HF on an otherwise clean Nb(110) surface (non-dissociative adsorption, θ = 0.81 nm⁻²) was studied in rev-vdW-DF2 (remark: the same calculation in r2SCAN+rVV10 missed its lab check; at best metastable, as a reacted form is lower in r2SCAN+rVV10), where its energy of adsorption, negative when adsorption is favorable equals -0.33 eV.
Within rev-vdW-DF2//r2SCAN+rVV10, hexafluoroacetylacetone (enol) adsorbed on Si(100)-(2×1), with one Cl on each dimer atom (non-dissociative adsorption, θ = 0.85 nm⁻²) (remark: not checked against measurements) is found to have an energy of adsorption, negative when adsorption is favorable of -0.35 eV.
Si(nPr)(OMe)3 adsorbed on amorphous SiO2 with 4.1 F per nm² (non-dissociative adsorption, θ = 0.69 nm⁻²) was studied in ωB97M-V//r2SCAN+rVV10 (remark: not checked against measurements; one small patch, and a learned potential made the glass; the surface is metastable, as it has a lower form), where its energy of adsorption, negative when adsorption is favorable equals -0.92 eV.
Within rev-vdW-DF2, HCOOH adsorbed on Mo(110) with an Cl precoverage of 8.9 nm⁻² (lateral cell area: 1.12 nm²) (remark: this method missed its lab check on clean surfaces) is found to have an E$_{ad}$ (negative = bound) of -0.24 eV.
RuCp2 adsorbed on Ru(0001) precovered with 10.1 O per nm² (lateral cell area: 1.59 nm²) was studied in RPBE//rev-vdW-DF2 (remark: the same calculation in rev-vdW-DF2 missed its lab check on clean surfaces; includes a transfer of charge that depends on the cell, and is probably overstated), where its E$_{ad}$ (negative = bound) equals -0.06 eV.
N2O adsorbed on fluorinated monoclinic HfO2(001), with 7.6 bridging F per nm² (coverage 0.95 per nm², intact) was studied in HSE06-D3//r2SCAN+rVV10 (remark: not checked against measurements; one of several forms of this termination; the surface is metastable, as it has a lower form), where its energy of adsorption, negative when adsorption is favorable equals -0.52 eV.
Within ωB97M-V//r2SCAN+rVV10, tBuNH2 adsorbed on bare α-Al2O3(0001) (non-dissociative adsorption, θ = 0.73 nm⁻²) is found to have an energy of adsorption, negative when adsorption is favorable of -2.24 eV.
the β-Si$_3$N$_4$(0001) surface bearing 6.0 NH$_2$ and 6.0 NH per nm², with adsorbed H$_2$O$_2$ (non-dissociative adsorption, θ = 0.67 nm⁻²) was studied in r2SCAN+rVV10 (remark: not checked against measurements), where its energy of adsorption, negative when adsorption is favorable equals -0.73 eV.
Within RPA@PBEsol//r2SCAN+rVV10, adsorption of SiCl$_4$ on fluorinated anatase TiO$_2$(101) bearing 5.2 terminal and 5.2 bridging F per nm² (non-dissociative adsorption, θ = 0.86 nm⁻²) (remark: not checked against measurements) is found to have an energy of adsorption, negative when adsorption is favorable of -0.29 eV.
atomic Cl adsorbed on Ir(111), with a quarter layer of O in fcc hollows (2×2) (coverage 0.98 per nm²) was studied in vdW-DF2 (remark: not checked against measurements), where its energy of adsorption, negative when adsorption is favorable equals -2.56 eV and its adsorption energy E$_{ads}$, with ½ E(Cl$_2$) as the adsorbate reference equals -1.43 eV.